Simulation summary

Compound	Space group	System	Theory	Remark	Result
α-alumina	R-3c	Ca_Al–Hf_Al pair, lowest-energy structure taken separately for each charge	r²SCAN	not checked against measurements	relaxation volume in charge state 0 22.1 Å3; biaxial strain coefficient of the formation energy, (001) plane, tensile strain positive, charge state q = 0 -669 meV/%; dE_f/dε (uniaxial stress ∥ [100], tensile ε > 0, q = 0) -236 meV/%
monoclinic zirconia	P21/c	N_O–N_O pair, lowest-energy structure taken separately for each charge	HSE	not checked against measurements	relaxation volume ΔV_rel of the +4 charge state, Fermi energy at the valence band edge 9.7 Å3; relaxation volume in charge state +4 with the Fermi level at the conduction band minimum 7.4 Å3; gradient of formation energy against tensile biaxial strain, (001) plane, charge +4, p-type limit (EF at VBM) -49 meV/%; formation energy strain slope, uniaxial tension ∥ [100], q = +4, EF − E_VBM = 0 55 meV/%
monoclinic hafnium oxide	P21/c	In_Hf–Ta_Hf pair, lowest-energy structure taken separately for each charge	DD-r²SCAN	not checked against measurements	relaxation volume ΔV_rel of the +1 charge state, Fermi energy at the valence band edge -0.5 Å3; relaxation volume in charge state +1 with the Fermi level at the conduction band minimum 0.8 Å3
gallium nitride (GaN)	-	Ca_Ga–Ga_i pair, lowest-energy structure taken separately for each charge	DD-r²SCAN	not checked against measurements	relaxation volume ΔV_rel of the +2 charge state, Fermi energy at the valence band edge 20.9 Å3; relaxation volume in charge state +2 with the Fermi level at the conduction band minimum 33.0 Å3; gradient of formation energy against tensile biaxial strain, (001) plane, charge +2, p-type limit (EF at VBM) -424 meV/%; rate of change of the formation energy with uniaxial-stress tensile strain along [100], q = +2, Fermi energy at the valence band edge, lowest value over orientations -144 meV/%; max. dE_f/dε over orientations (uniaxial stress ∥ [100], tensile ε > 0, q = +2, EF = E_VBM) -140 meV/%
4H-silicon carbide	-	P_Si–S_C pair, lowest-energy structure taken separately for each charge	DD-r²SCAN	not checked against measurements	relaxation volume ΔV_rel of the +1 charge state, Fermi energy at the valence band edge 9.7 Å3; relaxation volume in charge state +1 with the Fermi level at the conduction band minimum 10.2 Å3; gradient of formation energy against tensile biaxial strain, (001) plane, charge +1, p-type limit (EF at VBM) -326 meV/%; rate of change of the formation energy with uniaxial-stress tensile strain along [100], q = +1, Fermi energy at the valence band edge, lowest value over orientations -156 meV/%; max. dE_f/dε over orientations (uniaxial stress ∥ [100], tensile ε > 0, q = +1, EF = E_VBM) -78 meV/%
gallium phosphide (GaP)	-	Si_Ga–Si_Ga pair, lowest-energy structure taken separately for each charge	DD-r²SCAN	the pair may not be bound; not checked against measurements	relaxation volume ΔV_rel of the +2 charge state, Fermi energy at the valence band edge -4.7 Å3; relaxation volume in charge state +2 with the Fermi level at the conduction band minimum -10.4 Å3; min. slope of formation energy vs. (001) biaxial tensile strain across orientational variants of the defect, q = +2, EF = VBM 28 meV/%; maximum dE_f/dε over defect orientations for biaxial tensile strain in the (001) plane, q = +2, EF at the VBM 35 meV/%; rate of change of the formation energy with uniaxial-stress tensile strain along [110], q = +2, Fermi energy at the valence band edge, lowest value over orientations 14 meV/%; max. dE_f/dε over orientations (uniaxial stress ∥ [110], tensile ε > 0, q = +2, EF = E_VBM) 18 meV/%
α-quartz silica	-	N_O–Li_i pair, lowest-energy structure taken separately for each charge	HSE	not checked against measurements	relaxation volume in charge state 0 12.6 Å3; biaxial strain coefficient of the formation energy, (001) plane, tensile strain positive, charge state q = 0 -57 meV/%; strain derivative of the defect formation energy for uniaxial stress along [100] (tensile strain positive), charge state 0, minimum over defect orientations -38 meV/%; dE_f/dε for uniaxial stress ∥ [100] (ε > 0 in tension, q = 0, max. over orientations) -22 meV/%
beta-Ga2O3	C2/m	Be on Ga's site next to Hf on Ga's site, in its lowest form at each charge	DD-r²SCAN	not checked against measurements	relaxation volume ΔV_rel of the +1 charge state, Fermi energy at the valence band edge 1.9 Å3; relaxation volume in charge state +1 with the Fermi level at the conduction band minimum 9.1 Å3
carbon (C)	Fd-3m	B_C–Ge_C pair, lowest-energy structure taken separately for each charge	DD-r²SCAN	-	relaxation volume in charge state 0 12.2 Å3; biaxial strain coefficient of the formation energy, (001) plane, tensile strain positive, charge state q = 0 -636 meV/%; strain derivative of the defect formation energy for uniaxial stress along [110] (tensile strain positive), charge state 0, minimum over defect orientations -355 meV/%; dE_f/dε for uniaxial stress ∥ [110] (ε > 0 in tension, q = 0, max. over orientations) -274 meV/%
ordered Hf0.5Zr0.5O2	Pc	Al_Zr–Y_Hf pair, ordered phase of the alloy, minimum-energy defect configuration at each q	DD-r²SCAN	not checked against measurements	relaxation volume ΔV_rel of the -2 charge state, Fermi energy at the valence band edge 4.5 Å3; relaxation volume in charge state -2 with the Fermi level at the conduction band minimum 0.2 Å3; gradient of formation energy against tensile biaxial strain, (001) plane, charge -2, p-type limit (EF at VBM) -34 meV/%; formation energy strain slope, uniaxial tension ∥ [100], q = -2, EF − E_VBM = 0 20 meV/%
wurtzite ZnO	P63mc	Te on O's site, in its lowest form at each charge	HSE	not checked against measurements	relaxation volume ΔV_rel of the +1 charge state, Fermi energy at the valence band edge 22.5 Å3; relaxation volume in charge state +1 with the Fermi level at the conduction band minimum 25.1 Å3; gradient of formation energy against tensile biaxial strain, (001) plane, charge +1, p-type limit (EF at VBM) -292 meV/%; formation energy strain slope, uniaxial tension ∥ [100], q = +1, EF − E_VBM = 0 -82 meV/%
rutile tin dioxide	P42/mnm	N_O–Sb_Sn pair, lowest-energy structure taken separately for each charge	DD-r²SCAN	not checked against measurements	relaxation volume ΔV_rel of the +1 charge state, Fermi energy at the valence band edge -0.1 Å3; relaxation volume in charge state +1 with the Fermi level at the conduction band minimum 8.5 Å3
cubic Sc2O3	Ia-3	N on O's site next to interstitial H, in its lowest form at each charge	DD-r²SCAN	the pair may not be bound; not checked against measurements	relaxation volume ΔV_rel of the +3 charge state, Fermi energy at the valence band edge 9.5 Å3; relaxation volume in charge state +3 with the Fermi level at the conduction band minimum 13.4 Å3
cubic indium oxide	-	Zn_In–Zr_In pair, lowest-energy structure taken separately for each charge	HSEsol	not checked against measurements	relaxation volume in charge state 0 -4.6 Å3; min. slope of formation energy vs. (001) biaxial tensile strain across orientational variants of the defect, charge 0 44 meV/%; (dE_f/dε_∥)_max over orientations, (001) biaxial strain, tension positive, q = 0 62 meV/%; strain derivative of the defect formation energy for uniaxial stress along [110] (tensile strain positive), charge state 0, minimum over defect orientations 13 meV/%; dE_f/dε for uniaxial stress ∥ [110] (ε > 0 in tension, q = 0, max. over orientations) 29 meV/%
IrAl	Pm-3m	N at a vacancy of Ir near Ir on Al's site	r²SCAN	-	point-defect relaxation volume from a 216-site supercell calculation 0.0 Å3; minimum interatomic distance between the defect atom and Al 1.91 angstrom; net atomic charge of the N defect atom from Bader analysis -2.19 e
zircon-type hafnium silicate	-	Al_Si–Al_Si pair, lowest-energy structure taken separately for each charge	DD-r²SCAN	not checked against measurements	relaxation volume in charge state 0 8.2 Å3; biaxial strain coefficient of the formation energy, (001) plane, tensile strain positive, charge state q = 0 -30 meV/%; strain derivative of the defect formation energy for uniaxial stress along [100] (tensile strain positive), charge state 0, minimum over defect orientations -33 meV/%; dE_f/dε for uniaxial stress ∥ [100] (ε > 0 in tension, q = 0, max. over orientations) 5 meV/%
Si2N2O	Cmc21	B on Si's site next to C on N's site, in its lowest form at each charge	HSE	not checked against measurements	relaxation volume ΔV_rel of the -1 charge state, Fermi energy at the valence band edge -1.7 Å3; relaxation volume in charge state -1 with the Fermi level at the conduction band minimum -11.0 Å3
rutile GeO2	P42/mnm	Nb on Ge's site, in its lowest form at each charge	DD-r²SCAN	not checked against measurements	relaxation volume ΔV_rel of the +1 charge state, Fermi energy at the valence band edge 7.4 Å3; relaxation volume in charge state +1 with the Fermi level at the conduction band minimum 15.7 Å3; gradient of formation energy against tensile biaxial strain, (001) plane, charge +1, p-type limit (EF at VBM) -135 meV/%; formation energy strain slope, uniaxial tension ∥ [100], q = +1, EF − E_VBM = 0 -35 meV/%
rhombohedral lanthanum aluminate	R-3c	Ge_i defect, in the energetically most favorable arrangement on its migration route	GGA-PBEsol	rough, as the host's stress is far from linear; depends on the cell's size; a rival form or path lies close; not checked against measurements	relaxation volume in charge state 0 26.1 Å3
silicon (Si)	-	S_Si–Se_Si pair, lowest-energy structure taken separately for each charge	r²SCAN	-	relaxation volume ΔV_rel of the +1 charge state, Fermi energy at the valence band edge 5.1 Å3; relaxation volume in charge state +1 with the Fermi level at the conduction band minimum 2.3 Å3; gradient of formation energy against tensile biaxial strain, (001) plane, charge +1, p-type limit (EF at VBM) -39 meV/%; rate of change of the formation energy with uniaxial-stress tensile strain along [110], q = +1, Fermi energy at the valence band edge, lowest value over orientations -60 meV/%; max. dE_f/dε over orientations (uniaxial stress ∥ [110], tensile ε > 0, q = +1, EF = E_VBM) 23 meV/%
titanium monosilicide (TiSi)	Pnma	B_i–V_Ti pair	r²SCAN	only metastable, as the same atoms are lower as a pair	point-defect relaxation volume from a 192-site supercell calculation -1.5 Å3; minimum interatomic distance between the defect atom and Si 2.13 angstrom; B defect to vacant-site-center distance 1.60 angstrom; net atomic charge of the B defect atom from Bader analysis -1.49 e
tantalum disilicide (TaSi2)	P6222	V_Si–S complex, sulfur with 5 Ta and 7 Si in its coordination shell	r²SCAN	rough, from a coarse k-mesh	relaxation volume 0.0 Å3
gallium arsenide (GaAs)	-	S_As defect, lowest-energy structure taken separately for each charge	r²SCAN	-	relaxation volume ΔV_rel of the +1 charge state, Fermi energy at the valence band edge -1.7 Å3; relaxation volume in charge state +1 with the Fermi level at the conduction band minimum 16.1 Å3; gradient of formation energy against tensile biaxial strain, (001) plane, charge +1, p-type limit (EF at VBM) 9 meV/%; formation energy strain slope, uniaxial tension ∥ [110], q = +1, EF − E_VBM = 0 4 meV/%
zinc-blende ZnS	F-43m	Li on Zn's site next to a vacancy of Zn, in the lowest form on its migration path	GGA-PBEsol	the pair may not be bound; not checked against measurements	relaxation volume ΔV_rel of the -3 charge state, Fermi energy at the valence band edge -9.5 Å3; relaxation volume in charge state -3 with the Fermi level at the conduction band minimum -35.8 Å3